Relaxed structures from a DFT study of interstitial Al at the Si core of the 90° Shockley partial in SiC (F-43m)

They can include metastable forms and reference structures, such as a clean host or a free molecule. Learned potentials proposed many of the starting structures, and made any amorphous part.

The defect in the dipole's cell (AlC288Si288, charge +3), relaxed in r2SCAN:
577
Lattice="15.0888 -15.1411 0.0158 16.9147 15.1411 -0.0209 0 0 12.3218" pbc="T T T"
Si 17.453 -12.284 0.011
C 12.054 -10.416 0.011
Si 13.84 -9.792 0.01
C 8.437 -7.878 0.018
C 13.826 -7.886 0.007
Si 15.619 -7.262 0.006
C 15.652 -5.363 0.006
C 20.929 -5.382 0.006
Si 12.225 -4.815 0.004
Si 22.704 -4.787 0.022
Si 6.559 -4.711 0.011
Si 17.451 -4.734 0.003
C 22.755 -2.902 0.024
C 27.843 -2.917 0.007
C 6.452 -2.817 0.003
C 17.547 -2.844 0
Si 2.854 -2.193 0.011
Si 14.12 -2.164 0.001
C 2.61 -0.307 0.032
C 14.306 -0.3 0.003
Si 0.801 0.321 0.004
Si 6.014 0.384 0.018
C 16.285 2.218 -0.003
C 27.267 2.156 0.005
Si 18.09 2.847 -0.006
Si 29.042 2.82 -0.006
Si 12.832 2.914 -0.002
C 18.154 4.735 0
C 23.548 4.68 0.029
C 12.867 4.769 0.005
Si 25.349 5.31 0.005
Si 14.632 5.385 0.002
Si 19.948 5.351 0.005
C 9.339 7.243 -0.003
C 19.959 7.25 0.002
C 14.634 7.257 0.005
Si 11.103 7.855 0.019
Si 16.396 7.889 -0.001
Si 21.739 7.874 0.007
C 11.08 9.714 0.047
C 16.358 9.774 -0.004
C 21.714 9.781 -0.004
Si 12.825 10.355 0.005
Si 18.116 10.408 -0.007
C 18.021 12.297 -0.015
Si 14.466 12.906 -0.018
Si 10.916 0.525 0.133
Si 23.546 2.748 0.065
Si 24.526 -2.326 0.17
C 25.058 -0.501 0.606
Si 8.81 0.516 1.17
C 26.59 -0.494 1.316
C 13.051 -12.936 1.547
C 14.738 -10.408 1.55
C 20.029 -10.365 1.531
Si 16.507 -9.775 1.548
C 11.129 -7.88 1.549
C 16.492 -7.885 1.546
C 21.776 -7.883 1.538
Si 18.267 -7.252 1.545
Si 23.546 -7.292 1.55
C 18.296 -5.369 1.544
Si 20.076 -4.754 1.546
C 20.155 -2.87 1.54
C 9.31 -2.762 1.477
Si 16.728 -2.195 1.541
C 22.176 -0.383 1.489
C 16.947 -0.314 1.527
Si 18.779 0.315 1.498
Si 30.169 0.308 1.511
C 3.257 2.231 1.534
C 13.659 2.237 1.541
C 18.965 2.2 1.528
C 8.45 2.317 1.464
Si 20.8 2.801 1.534
Si 4.975 2.91 1.519
Si 15.44 2.865 1.542
Si 10.2 2.96 1.525
C 15.498 4.743 1.542
C 20.844 4.705 1.543
C 26.243 4.663 1.54
C 10.219 4.799 1.537
Si 6.695 5.405 1.508
Si 11.989 5.388 1.544
Si 17.277 5.372 1.541
C 17.287 7.26 1.541
Si 13.745 7.876 1.547
Si 19.063 7.889 1.541
C 13.71 9.75 1.548
C 19.031 9.785 1.536
Si 15.456 10.395 1.536
Si 20.799 10.428 1.539
C 15.366 12.28 1.524
Si 17.099 12.93 1.524
C 16.884 14.821 1.519
Si 14.812 -12.301 1.551
Si 11.13 -9.823 1.552
Si 7.516 -7.274 1.568
Si 12.943 -7.286 1.557
C 12.99 -5.366 1.569
C 23.542 -5.446 1.558
C 7.495 -5.332 1.56
Si 9.259 -4.785 1.64
Si 25.292 -4.838 1.625
Si 14.81 -4.734 1.555
C 3.804 -2.816 1.56
C 14.885 -2.836 1.551
Si 21.932 -2.273 1.554
Si 26.964 -2.331 1.555
Si 5.562 -2.136 1.584
C 5.326 -0.255 1.614
C 11.788 -0.24 1.597
Si 3.462 0.348 1.566
Si 13.546 0.37 1.566
Si 26.268 2.715 1.552
Si 22.647 5.313 1.569
C 11.987 7.245 1.556
C 22.653 7.239 1.55
C 25.263 -2.996 1.714
Si 11.518 -2.025 1.652
C 24.386 2.105 1.657
Si 23.924 0.227 1.87
C 9.097 -0.287 2.886
C 29.276 -0.337 3.011
Si 21.349 0.267 3.019
Si 27.4 0.259 2.963
Si 7.575 2.953 3.016
C 7.58 4.801 3.041
C 15.712 -12.927 3.089
Si 17.46 -12.286 3.094
C 12.05 -10.423 3.089
C 17.394 -10.402 3.087
Si 13.837 -9.795 3.09
Si 19.149 -9.759 3.082
C 8.437 -7.892 3.099
C 13.827 -7.893 3.091
C 19.132 -7.888 3.083
Si 10.232 -7.268 3.101
Si 15.617 -7.263 3.088
Si 20.898 -7.274 3.08
C 15.654 -5.367 3.09
C 20.906 -5.417 3.085
C 10.256 -5.324 3.101
Si 22.673 -4.846 3.092
Si 12.089 -4.716 3.102
Si 17.448 -4.736 3.086
Si 6.612 -4.645 3.117
C 22.679 -3.02 3.089
C 27.846 -2.904 3.102
C 12.203 -2.81 3.136
C 17.543 -2.847 3.081
C 6.633 -2.671 3.093
Si 2.847 -2.196 3.094
Si 14.081 -2.175 3.113
Si 19.341 -2.222 3.078
Si 8.556 -2.09 3.064
C 2.618 -0.307 3.089
C 14.312 -0.3 3.114
C 19.554 -0.335 3.057
Si 0.814 0.322 3.072
Si 16.129 0.335 3.09
Si 10.86 0.377 3.115
C 11.014 2.247 3.061
C 16.292 2.216 3.078
C 21.662 2.155 3.096
C 27.243 2.161 3.065
C 5.822 2.351 3.067
Si 18.096 2.845 3.074
Si 29.031 2.81 3.061
Si 12.795 2.868 3.079
C 12.846 4.739 3.083
C 18.16 4.736 3.078
C 23.544 4.677 3.129
Si 25.347 5.309 3.09
Si 9.341 5.405 3.074
Si 14.62 5.369 3.083
Si 19.955 5.355 3.083
C 14.626 7.246 3.085
C 9.337 7.253 3.082
C 19.971 7.263 3.08
Si 11.106 7.85 3.102
Si 16.392 7.884 3.081
Si 21.758 7.896 3.089
C 11.089 9.699 3.129
C 16.354 9.77 3.077
C 21.745 9.826 3.08
Si 12.824 10.358 3.094
Si 18.113 10.406 3.075
C 18.016 12.294 3.066
Si 14.46 12.915 3.056
Si 6.005 0.506 3.215
Si 23.534 2.749 3.187
Si 24.36 -2.35 3.266
C 23.847 -0.515 3.731
Si 8.101 0.517 4.25
C 22.31 -0.503 4.405
C 26.733 -0.382 4.548
C 8.44 2.319 4.548
C 13.037 -12.94 4.622
Si 14.806 -12.306 4.628
C 14.734 -10.412 4.63
C 20.029 -10.364 4.63
Si 11.149 -9.798 4.633
Si 16.505 -9.778 4.628
C 11.142 -7.882 4.629
C 16.49 -7.889 4.627
C 21.778 -7.881 4.621
Si 12.939 -7.26 4.629
Si 18.264 -7.257 4.623
Si 23.547 -7.281 4.637
Si 7.533 -7.244 4.642
C 12.973 -5.355 4.624
C 18.292 -5.377 4.625
C 23.544 -5.429 4.644
C 7.541 -5.304 4.636
Si 20.069 -4.767 4.623
Si 9.348 -4.67 4.648
Si 14.789 -4.733 4.628
C 20.141 -2.894 4.62
C 3.798 -2.832 4.625
C 14.905 -2.843 4.633
C 9.402 -2.74 4.621
Si 21.914 -2.33 4.611
Si 26.958 -2.275 4.632
Si 16.724 -2.2 4.626
Si 5.554 -2.14 4.637
C 16.95 -0.317 4.622
Si 3.41 0.338 4.647
Si 18.757 0.318 4.604
Si 30.148 0.306 4.57
C 3.252 2.229 4.622
C 13.639 2.225 4.62
C 18.954 2.206 4.617
Si 20.78 2.818 4.621
Si 26.339 2.797 4.638
Si 4.974 2.912 4.62
Si 10.192 2.915 4.601
Si 15.43 2.854 4.618
C 15.493 4.736 4.621
C 20.84 4.719 4.627
C 26.279 4.706 4.623
C 10.214 4.771 4.609
Si 6.697 5.402 4.593
Si 11.983 5.377 4.626
Si 17.275 5.367 4.619
C 11.985 7.237 4.638
C 17.286 7.255 4.62
C 22.66 7.257 4.631
Si 13.745 7.87 4.627
Si 19.062 7.885 4.621
C 13.713 9.742 4.627
C 19.028 9.779 4.615
Si 15.456 10.396 4.616
Si 20.796 10.421 4.619
C 15.364 12.285 4.602
Si 17.1 12.931 4.603
C 16.885 14.824 4.584
Si 25.301 -4.826 4.683
C 25.278 -2.976 4.739
Si 11.295 -2.14 4.674
C 5.16 -0.281 4.682
C 11.578 -0.265 4.697
Si 13.45 0.353 4.652
C 24.558 2.139 4.741
Si 22.644 5.333 4.65
Si 24.99 0.254 4.955
C 7.825 -0.285 5.96
Si 21.523 0.258 6.047
Si 8.302 -2.132 6.094
C 19.643 -0.338 6.102
C 29.359 -0.34 6.126
Si 27.566 0.258 6.081
C 21.694 2.157 6.138
C 5.873 2.256 6.144
Si 7.584 2.938 6.102
C 7.578 4.789 6.127
Si 9.342 5.394 6.147
C 18.024 12.298 6.146
Si 14.465 12.906 6.143
C 15.707 -12.927 6.17
Si 17.454 -12.285 6.172
C 12.055 -10.42 6.172
C 17.394 -10.398 6.168
Si 13.837 -9.787 6.171
Si 19.147 -9.743 6.162
C 8.441 -7.884 6.178
C 13.825 -7.885 6.168
C 19.138 -7.87 6.163
Si 10.236 -7.255 6.165
Si 15.614 -7.26 6.167
Si 20.909 -7.255 6.161
C 15.648 -5.366 6.166
C 20.93 -5.383 6.166
C 10.273 -5.332 6.152
Si 22.704 -4.787 6.183
Si 6.582 -4.697 6.173
Si 12.092 -4.718 6.163
Si 17.444 -4.735 6.164
C 22.755 -2.902 6.184
C 27.842 -2.917 6.168
C 6.518 -2.805 6.168
C 12.201 -2.824 6.16
C 17.552 -2.846 6.162
Si 2.861 -2.193 6.172
Si 14.051 -2.189 6.163
Si 19.353 -2.22 6.153
C 2.611 -0.308 6.192
C 14.302 -0.312 6.163
Si 0.803 0.321 6.164
Si 16.108 0.33 6.151
Si 6.042 0.368 6.178
C 16.282 2.213 6.158
C 27.267 2.155 6.166
C 11.072 2.351 6.153
Si 18.087 2.846 6.155
Si 23.546 2.751 6.226
Si 29.042 2.82 6.155
Si 12.827 2.908 6.16
C 18.154 4.734 6.161
C 23.549 4.681 6.19
C 12.867 4.767 6.166
Si 25.348 5.32 6.166
Si 14.63 5.383 6.163
Si 19.949 5.353 6.166
C 9.338 7.243 6.157
C 14.634 7.256 6.166
C 19.963 7.253 6.163
Si 11.103 7.855 6.18
Si 16.396 7.889 6.16
Si 21.746 7.884 6.168
C 11.08 9.715 6.208
C 16.357 9.774 6.157
C 21.723 9.789 6.158
Si 12.824 10.355 6.166
Si 18.116 10.409 6.154
Si 24.525 -2.326 6.33
Si 10.916 0.515 6.299
C 25.058 -0.502 6.767
Si 8.812 0.513 7.321
C 26.59 -0.495 7.477
Si 9.352 -4.666 7.647
C 9.412 -2.737 7.612
C 22.176 -0.383 7.65
C 8.448 2.318 7.628
C 13.051 -12.936 7.708
Si 14.812 -12.3 7.71
C 14.738 -10.408 7.709
C 20.03 -10.367 7.691
Si 11.131 -9.82 7.71
Si 16.507 -9.775 7.708
C 11.132 -7.895 7.704
C 16.493 -7.886 7.706
C 21.776 -7.883 7.698
Si 12.933 -7.265 7.706
Si 18.267 -7.252 7.704
Si 23.546 -7.291 7.711
Si 7.535 -7.242 7.716
C 12.968 -5.354 7.707
C 18.297 -5.37 7.703
C 23.542 -5.446 7.72
C 7.543 -5.299 7.707
Si 20.075 -4.754 7.706
Si 14.786 -4.732 7.704
C 20.156 -2.87 7.701
C 3.817 -2.813 7.716
C 14.897 -2.838 7.7
Si 21.932 -2.273 7.715
Si 26.964 -2.331 7.716
Si 16.721 -2.199 7.695
Si 5.591 -2.139 7.723
Si 11.342 -2.135 7.663
C 11.764 -0.294 7.747
C 16.948 -0.316 7.684
Si 3.469 0.347 7.723
Si 13.514 0.342 7.713
Si 18.777 0.314 7.657
Si 30.169 0.308 7.672
C 3.258 2.23 7.694
C 13.651 2.224 7.7
C 18.966 2.201 7.688
Si 26.268 2.716 7.712
Si 20.8 2.803 7.693
Si 4.977 2.908 7.676
Si 15.433 2.857 7.7
Si 10.197 2.961 7.681
C 15.496 4.739 7.702
C 20.847 4.709 7.703
C 26.244 4.662 7.699
C 10.218 4.8 7.698
Si 22.651 5.322 7.727
Si 6.695 5.405 7.667
Si 11.989 5.388 7.704
Si 17.276 5.371 7.701
C 11.987 7.245 7.717
C 17.287 7.259 7.701
C 22.664 7.251 7.71
Si 13.745 7.876 7.707
Si 19.064 7.89 7.7
C 13.71 9.75 7.709
C 19.033 9.787 7.696
Si 15.456 10.395 7.697
Si 20.803 10.43 7.692
C 15.365 12.28 7.684
Si 17.099 12.93 7.683
C 16.883 14.821 7.679
Si 25.292 -4.838 7.786
C 5.333 -0.257 7.773
C 24.386 2.105 7.817
C 25.263 -2.996 7.876
Si 23.924 0.228 8.03
Si 8.566 -2.085 9.146
C 9.099 -0.28 9.065
Si 27.4 0.259 9.123
C 15.712 -12.927 9.249
C 17.394 -10.402 9.248
Si 13.837 -9.794 9.246
Si 19.149 -9.759 9.241
C 13.826 -7.892 9.243
C 19.132 -7.888 9.243
Si 10.233 -7.268 9.23
Si 15.617 -7.263 9.244
Si 20.898 -7.274 9.241
C 15.654 -5.367 9.241
C 20.906 -5.417 9.245
C 10.259 -5.322 9.205
Si 12.09 -4.715 9.234
Si 17.448 -4.736 9.241
Si 6.615 -4.642 9.233
C 12.201 -2.809 9.218
C 17.543 -2.847 9.24
Si 2.846 -2.196 9.244
Si 14.078 -2.175 9.23
Si 19.341 -2.221 9.237
C 2.617 -0.307 9.246
C 19.554 -0.335 9.216
C 29.276 -0.337 9.172
Si 0.814 0.323 9.23
Si 16.129 0.335 9.24
Si 21.35 0.268 9.179
Si 10.868 0.382 9.227
C 16.292 2.216 9.237
C 27.243 2.161 9.226
C 11.015 2.25 9.218
C 5.82 2.354 9.229
Si 18.096 2.845 9.232
Si 29.031 2.81 9.222
Si 12.796 2.869 9.232
Si 7.573 2.956 9.174
C 12.846 4.74 9.243
C 18.16 4.736 9.239
C 7.579 4.803 9.203
Si 25.348 5.31 9.244
Si 9.341 5.406 9.233
Si 14.62 5.369 9.241
Si 19.955 5.356 9.242
C 14.626 7.246 9.245
C 9.337 7.254 9.243
C 19.972 7.263 9.24
Si 16.392 7.884 9.241
Si 21.759 7.897 9.242
C 16.354 9.77 9.237
C 21.747 9.828 9.234
Si 18.112 10.406 9.233
C 18.015 12.295 9.223
Si 14.46 12.915 9.216
Si 17.46 -12.286 9.252
C 12.05 -10.423 9.25
C 8.438 -7.891 9.255
Si 22.673 -4.846 9.253
C 22.679 -3.02 9.25
C 27.846 -2.904 9.263
C 6.639 -2.669 9.255
C 14.314 -0.3 9.266
C 21.662 2.156 9.257
Si 23.534 2.749 9.346
C 23.545 4.678 9.289
Si 11.106 7.85 9.262
C 11.089 9.699 9.29
Si 12.824 10.358 9.255
Si 24.36 -2.35 9.427
Si 5.999 0.508 9.37
C 23.847 -0.515 9.892
Si 8.091 0.529 10.397
C 22.31 -0.502 10.566
Si 9.266 -4.782 10.66
Si 11.45 -2.022 10.676
C 26.734 -0.382 10.709
Si 30.148 0.305 10.731
C 8.438 2.322 10.711
C 16.885 14.824 10.744
C 13.037 -12.94 10.783
Si 14.806 -12.306 10.788
C 14.734 -10.411 10.789
C 20.028 -10.361 10.791
Si 11.148 -9.799 10.791
Si 16.505 -9.778 10.788
C 11.139 -7.866 10.785
C 16.49 -7.888 10.787
C 21.778 -7.88 10.782
Si 7.519 -7.272 10.791
Si 12.949 -7.28 10.779
Si 18.265 -7.256 10.783
Si 23.547 -7.281 10.798
C 12.995 -5.365 10.763
C 18.291 -5.376 10.784
C 23.544 -5.429 10.806
C 7.502 -5.328 10.784
Si 20.069 -4.767 10.783
Si 25.301 -4.826 10.844
Si 14.813 -4.734 10.777
C 20.141 -2.893 10.781
C 3.784 -2.835 10.779
C 14.892 -2.84 10.781
C 9.352 -2.746 10.773
Si 21.915 -2.329 10.772
Si 26.959 -2.275 10.793
Si 16.73 -2.195 10.78
Si 5.523 -2.136 10.773
C 5.154 -0.278 10.84
C 16.95 -0.315 10.78
C 11.614 -0.215 10.841
Si 3.402 0.34 10.805
Si 18.759 0.319 10.762
Si 13.484 0.378 10.796
C 3.25 2.231 10.782
C 13.647 2.237 10.779
C 18.954 2.206 10.777
Si 20.78 2.816 10.781
Si 26.339 2.795 10.798
Si 4.97 2.917 10.779
Si 10.192 2.915 10.757
Si 15.438 2.861 10.775
C 15.495 4.74 10.781
C 20.838 4.717 10.788
C 26.278 4.708 10.783
C 10.215 4.77 10.769
Si 22.641 5.326 10.809
Si 6.697 5.404 10.754
Si 11.984 5.378 10.786
Si 17.277 5.369 10.779
C 11.985 7.237 10.799
C 22.652 7.248 10.791
C 17.286 7.256 10.78
Si 13.745 7.87 10.787
Si 19.061 7.884 10.78
C 13.713 9.742 10.788
C 19.027 9.778 10.774
Si 15.456 10.396 10.776
Si 20.793 10.418 10.771
C 15.364 12.285 10.763
Si 17.1 12.931 10.762
C 25.278 -2.975 10.9
C 24.558 2.139 10.902
Si 24.99 0.253 11.115
C 7.799 -0.254 12.122
Si 8.124 -2.063 12.244
Si 21.524 0.258 12.208
Si 27.566 0.258 12.242
C 15.706 -12.927 12.331
C 17.393 -10.397 12.329
Si 19.147 -9.741 12.324
C 19.137 -7.869 12.325
Si 10.235 -7.289 12.328
Si 20.909 -7.254 12.323
C 10.255 -5.29 12.317
Al 10.286 -3.331 12.316
C 12.174 -2.821 12.321
Si 19.354 -2.218 12.314
C 19.642 -0.337 12.263
C 29.359 -0.34 12.287
Si 16.124 0.338 12.312
C 21.694 2.157 12.299
C 5.867 2.264 12.306
C 11.076 2.353 12.313
Si 7.582 2.941 12.262
C 7.577 4.79 12.289
Si 9.342 5.393 12.308
